DFT results

crystal & case & method & remark & ¹⁷O C_Q [MHz] & asymmetry parameter of the nuclear quadrupole interaction \\
\hline
non-crystalline InGaZnO$_4$ formed by cooling at 270 kelvin per picosecond & O atom (bonded to 1 In, 1 Ga and 1 Zn; to 1 In, 2 Ga and 1 Zn without the defect; 3.14 Å from the defect) at an O vacancy (charge +2; the missing O was bonded to 1 In and 2 Zn; nearest metals Zn at 1.9 Å, Zn at 2.3 Å, In at 2.4 Å, Zn at 3.3 Å and In at 3.3 Å) & r2SCAN & such values missed their lab check; a learned potential made the glass & 3.06 & 0.34 \\